At the r²SCAN+rVV10//rev-vdW-DF2 level, the reaction Ti(CH3CH(CH3)O)4* → Ti(CH3CH(CH3)O)3(CH3C(CH3)O)* + H* on Si-terminated C54-TiSi2(111) precovered with 8.8 Si per nm² (lateral cell area: 1.82 nm²) (remark: the same calculation in rev-vdW-DF2 missed its lab check on clean surfaces' barriers; the barrier may be too high, as the path starts above the reactants' lowest state; the search may have missed a lower arrangement of the layer) shows an activation energy (E_a) relative to the adsorbed reactant state of 1.69 eV and a transition-state level on the energy profile, with the gas-phase reactant as zero of -0.20 eV. According to rev-vdW-DF2, Zn_6 on bare Si(100)-p(2×2) with tilted (buckled) dimers (no chemical reaction with the support) (remark: the same calculation in r2SCAN+rVV10 missed its lab check) has an E(heaped or upright) − E(flat-lying) of 1.15 eV. At the harmonic transition-state theory on optB88-vdW//rev-vdW-DF2 level, HCl* + O* → OH* + Cl* on NiAl (100), Al-terminated surface (remark: the same calculation in rev-vdW-DF2 missed its lab check on barriers; no saddle, as the path falls straight to the products; a reactant or product has no intact minimum) shows a log10 of the reverse rate constant in s⁻¹ at 300 °C, per site at unit coverages of -1.0. According to transition-state theory with Eckart tunneling on ωB97M-V//ωB97X-D3(BJ), gas-phase ligand exchange between SiF4 and SiH(CH3)3 to form SiHF3 and SiF(CH3)3 (remark: not checked against measurements) has a log₁₀[k_∞(100 °C)/(cm³ molec⁻¹ s⁻¹)] of -33.9, a log₁₀[k_∞(200 °C)/(cm³ molec⁻¹ s⁻¹)] of -29.7, a log₁₀[k_∞(300 °C)/(cm³ molec⁻¹ s⁻¹)] of -26.9 and a log₁₀[k_∞(400 °C)/(cm³ molec⁻¹ s⁻¹)] of -24.9. According to HSE06-D3(BJ)//r²SCAN+rVV10, the reaction N-GaEt2* + N2H4 → N-GaEt(NHNH2)* + C2H6 (co-reactant's ligand exchange; following N-H* + GaEt3 → N-GaEt2* + C2H6; the grafted Ga is bonded to one N and one NH2 of the surface) on β-Si3N4(0001) surface with 6.0 NH2/nm² and 6.0 NH/nm² (lateral cell size 1.50 nm²) (remark: r2SCAN+rVV10 missed its lab check on barriers) has an intrinsic activation energy (adsorbed state to transition state) of 1.77 eV, a transition state energy E_TS referenced to the non-interacting reactants of 1.20 eV and a ΔE‡_rev (from an intermediate) of 2.08 eV. According to ωB97M-V/C-PCM//B3LYP-D4, the cleavage of the Si-N bond in Si(NH2)3-NH2 (a Si3N4 model cluster) by aqueous F⁻ (associative attack at 1 molar etchant, with 2 more water molecules included explicitly) (remark: this method missed its lab check) has a free energy of the product complex with respect to the isolated reactants at 25 °C of -1.8 kJ mol⁻¹. According to HSE06 ΔSCF on r²SCAN+rVV10 geometries, a C atom (bonded to H, 2 C and Pt; one of 3 alike) of intact adsorbed Pt(MeCp)Me3 on am-Al2O3 with a surface F concentration of 7.2 at./nm² (adsorption density 0.90 nm⁻²) (remark: not checked against measurements; one small patch, and a learned potential made the glass; the surface is metastable, as it has a lower form) has a core-level C 1s binding-energy shift (relative to C bonded to H, 2 C and Pt in gaseous Pt(MeCp)Me3, a mean over 3 such atoms) of 0.68 eV. According to ωB97X-D3(BJ), the transition state of the gas-phase ligand exchange Ti(N(CH3)2)2Cl2 + Al(CH3)3 → Ti(N(CH3)2)2(CH3)Cl + Al(CH3)2Cl (singlet path, step 1 of 2) has a titanium–chlorine distance for the bond that the reaction cleaves of 2.52 angstrom, a MBO(Ti–Cl) for the bond broken during the reaction of 0.59, an aluminum–carbon distance for the bond that the reaction cleaves of 2.06 angstrom, a MBO(Al–C) for the bond broken during the reaction of 0.68, a separation of the titanium and carbon atoms between which the reaction forms a bond of 2.40 angstrom and a Ti–C Mayer BO (bond made in the reaction) of 0.51. According to ωB97X-V, the transition structure for formation of W(CH3)2F4 and Al(CH3)2F via gas-phase ligand exchange of W(CH3)F5 with Al(CH3)3 (step 2 of 2 along the singlet reaction coordinate) has an imaginary frequency magnitude of 54 cm^-1 and a Hirshfeld fragment charge (first reactant) of -0.22 e. At the HSE06 level, Fe on Si's site in Si2N2O (Cmc21) (net spin 4 μB at charge 0 and 5 μB at charge -1) (remark: from an extrapolated curve; such barriers missed their lab check, and real ones can be far lower) shows a classical hole capture barrier at charge -1 from the configuration coordinate diagram of 0.07 eV. According to r2SCAN, a vacancy–Cl defect pair (VSi–ClC) in 4H-SiC (lowest-energy structure taken separately for each charge) (remark: the spin is unsure; not checked against measurements) has a ΔV_rel (q = +1, E_F = E_V) of 7.8 Å3, an Ω_rel for q = +1 with E_F at the conduction-band minimum of 8.1 Å3, a strain derivative of the defect formation energy, dE_f/dε, for biaxial tension in the (001) plane, q = +1, E_F at the VBM of -226 meV/%, a strain derivative of the defect formation energy for uniaxial stress along [100] (tensile strain positive), charge state +1, E_F at the VBM, minimum over defect orientations of -107 meV/% and a max ∂E_form/∂ε for [100] uniaxial stress, tension positive, maximum taken over orientations, charge state q = +1, ε_F = VBM of -82 meV/%. According to r²SCAN+rVV10, m-phase HfO2 (P21/c) containing magnesium at 6.25% and niobium at 12.5% of all cations (zero pressure, one Hf26Nb4Mg2O64 SQS) has a ρ of 9.345 g/cm^3 and an effective phonon frequency of the polar modes of 341 cm^-1. At the r²SCAN on HSE06 geometries level, a H–Ga defect pair (H(i)–Ga(Sn)) in rutile SnO2 (charge +1, spin 1/2, about C1 symmetry, nucleus: Sn with 6 O at 2.03 to 2.22 Å, 4.9 Å from the atom with the most spin) shows a ∫(ρ↑ − ρ↓) dV over the atom's Voronoi cell of 0.000 electrons. According to HSE06 ΔSCF, a Hf atom (bonded to 6 O at 1.97 to 2.20 Å; 4.9 Å into the amorphous HfO2 from the SiO2/HfO2 interface nearest the channel's upper face) in a stack of HfO2/SiO2 bilayer on (001)-oriented Si0.5Ge0.5 epitaxially strained to the Si lattice (remark: atoms' shifts narrowly missed their lab check; one small model of the interface; the alloy is an ordered stand-in; a final state kept from drawing electrons into an empty level; the frozen core made Hf's shifts 21% too large in test molecules) has a Hf 4f CLS vs. mean BE inside a-HfO2 of 0.07 eV. According to HSE06 on r²SCAN+rVV10 geometries, rock salt GaN with P on 4.17% of the anion sites (Ga48P2N46 supercell, cell shape and volume relaxed to zero stress) (remark: this method missed its lab check) has a calculated electronic band gap (counting any defect levels) of 2.4 eV. According to TASK, the Ti-on-Si substitutional center near the interface of SiO2 with the polar basal planes of 4H-SiC (in 4H-SiC, 1.3 Å from C-face SiO2/4H-SiC(000-1) interface 2, site coordinated by 4 C) (remark: one site in one model; one charge is only metastable; includes a wider rearrangement of the stack) has a (+2/+1) charge transition level above the VBM of 4H-SiC of -1.15 eV.